Calculated properties

| formula | space group | case | theory | remark | result |
|---|---|---|---|---|---|
| GeMoSi3V | Amm2, No. 38 | P = 3 GPa | optB88-vdW | - | density of states within about 0.2 eV of the Fermi level 0.364 states/eV per atom |
| B4InSb5 | R3m, No. 160 | - | DFT (PBEsol) | doubtful | density of states within about 0.2 eV of the Fermi level 0.283 states/eV per atom |
| AgCu2Sn | P-6m2 | -1.6% biaxial strain in the (0001) plane | DFT-LDA | - | density of states within about 0.2 eV of the Fermi level 0.431 states/eV per atom; mean Fermi velocity 9.338 10⁵ m/s; energy relative to the unstrained cell 4.551 meV/atom; mean in-plane stress, positive in tension -2.679 GPa |
| CNNbV | R3m, No. 160 | biaxial ε∥ = -2.4%, (0001) plane | r2SCAN meta-GGA | - | density of states within about 0.2 eV of the Fermi level 0.397 states/eV per atom; mean Fermi velocity 4.995 10⁵ m/s; energy relative to the unstrained cell 22.84 meV/atom; mean in-plane stress, positive in tension -15.48 GPa |